First-principles data

According to ωB97M-V/SMD//B3LYP-D4 with no outer waters, [ScCl₂(OH)(H₂O)₃] in aqueous solution (six-coordinate, distorted octahedral, singlet spin state) has an IAO-derived charge on the scandium atom of 1.15 e, an average intrinsic atomic orbital (IAO) charge per Cl ligand of -0.57 e, an IAO charge per coordinated H2O (avg.) of 0.16 e, a sum of IAO atomic charges over the OH ligand of -0.50 e and a charge of the most positive hydrogen atom in the intrinsic atomic orbital basis of 0.437 e.